Cd$_3$Zn$_2$S$_3$Se$_2$ (Cm, monoclinic) was studied in PBEsol, where its enthalpy of formation equals -0.64 eV per atom. Within MACE-MPA-0 (machine-learned potential), InBSb$_2$ (Pmma, orthorhombic) (remark: doubtful: it includes the strain energy of another functional's geometry) is found to have an enthalpy of formation of 0.46 eV per atom. Within LDA, CdPbSe2 (P-6m2) (remark: doubtful: it includes the strain energy of another functional's geometry) is found to have an enthalpy of formation of -0.24 eV per atom. Within r2SCAN, chalcopyrite CuAlSe2 (I-42d) (remark: doubtful: it includes the strain energy of another functional's geometry) is found to have an enthalpy of formation of -0.75 eV per atom. CaBaZr$_2$O$_6$ (P4mm, tetragonal) was studied in PBE, where its enthalpy of formation equals -3.23 eV per atom. TiTaW$_2$Mo$_4$ (R$\bar{3}$m, rhombohedral) was studied in PBE (remark: doubtful: it includes the strain energy of another functional's geometry), where its enthalpy of formation equals -0.12 eV per atom. ZnFeO$_2$ (P4/mmm, tetragonal) was studied in PBEsol, where its enthalpy of formation equals -1.04 eV per atom. Within r2SCAN, CsMoIn$_2$F$_6$ (Fm$\bar{3}$m, cubic) is found to have an enthalpy of formation of -2.24 eV per atom. Within r2SCAN, AuFeOTe (Cmme) (remark: doubtful: it includes the strain energy of another functional's geometry) is found to have an enthalpy of formation of -0.44 eV per atom. Cs2SnBr3I3 (R3m) was studied in r2SCAN, where its enthalpy of formation equals -1.39 eV per atom. Within AM05, half-Heusler MgPtSb (F$\bar{4}$3m, cubic) is found to have an enthalpy of formation of -0.68 eV per atom. Within SevenNet-l3i5 (machine-learned potential), a 2D form of cadmium bromide (CdBr$_2$) is found to have an enthalpy of formation of -0.97 eV per atom. PdAuSn$_8$ (C222, orthorhombic) was studied in LAK, where its enthalpy of formation equals 0.10 eV per atom. In the lab, NaS2 (I-42d) shows a formation enthalpy of -49.2 kcal/mol (298 K). sodium tetrasulfide (NaS$_2$) (P$\bar{3}$m1, trigonal) was studied in PET-OMAD-S (machine-learned potential) (remark: doubtful: it includes the strain energy of another functional's geometry), where its enthalpy of formation equals 0.16 eV per atom. Hf$_6$TaNbC$_8$ (C2/m, monoclinic) was studied in r2SCAN, where its enthalpy of formation equals -1.09 eV per atom. Within PBEsol, Ba$_2$PbGeF$_{12}$ (C2/m, monoclinic) is found to have an enthalpy of formation of -2.91 eV per atom. Within PBE, YScInN$_3$ (I4mm, tetragonal) is found to have an enthalpy of formation of -1.06 eV per atom. Within vdW-DF-C09, AgGaSeTe (P4/mmm, tetragonal) (remark: doubtful: it includes the strain energy of another functional's geometry) is found to have an enthalpy of formation of -0.17 eV per atom. Within PBE, HfNbCSi (R3m, rhombohedral) (remark: doubtful: it includes the strain energy of another functional's geometry) is found to have an enthalpy of formation of -0.57 eV per atom. Pb$_4$Sn$_3$Se$_7$ (R$\bar{3}$m, rhombohedral) (R$\bar{3}$m configuration, 29% heteroatomic pairs) was studied in MACE-MPA-0 (machine-learned potential), where its enthalpy of formation equals -0.51 eV per atom. AsVSe$_4$ (P$\bar{6}$m2, hexagonal) was studied in PET-OMat-S (machine-learned potential) (remark: doubtful: it includes the strain energy of another functional's geometry), where its enthalpy of formation equals -0.20 eV per atom. Within revPBE, Cd$_6$Se$_5$Te (P3m1, trigonal) (remark: doubtful: it includes the strain energy of another functional's geometry) is found to have an enthalpy of formation of -0.59 eV per atom. CdCu4S5 (R3m) was studied in PW91, where its enthalpy of formation equals -0.27 eV per atom. Hg$_8$S$_3$Se$_3$Te$_2$ (P3m1, trigonal) was studied in PBE+D3, where its enthalpy of formation equals -0.26 eV per atom.